Calculated properties

clean Mo(110), surface Mo atom (bonded to 10 Mo, and to N and Sn of the adsorbate; 0.2 Å above the adsorbate-free surface's top heavy atom; one of 2 alike) beside intact adsorbed Sn(NMe2)4, coverage 0.89 per nm² by PBEsol ΔSCF on r²SCAN+rVV10 geometries (remark: its lab check passed, but had no case like this; at best metastable, as a reacted form is lower) => core-level Mo 3d5/2 binding energy (from the Fermi level, calibrated to one measured line) 227.84 eV, core-level Mo 3d5/2 binding-energy shift (relative to the substrate's own line) -0.05 eV